We ran r2SCAN on HfPd4Zn3 (Pmma) and found that its unscreened plasma energy of free electrons is 3.96 eV, its least unscreened plasma energy over polarisations is 2.68 eV, its lowest plasmon is 12.43 eV, its plasmonic quality −ε1/ε2 at 633 nm is 0.24, its sunlight absorbed by an opaque piece is 41 % and its daylight through a 10 nm film is 33 %.
We ran r2SCAN on Ti₆Pd₇Al₁₆ (Fm3̄m) and found that its unscreened plasma energy of free electrons is 2.69 eV, its lowest plasmon is 17.20 eV, its sunlight absorbed by an opaque piece is 45 %, its daylight through a 10 nm film is 21 % and its mean interband ε2 from 800 to 2500 nm is 32.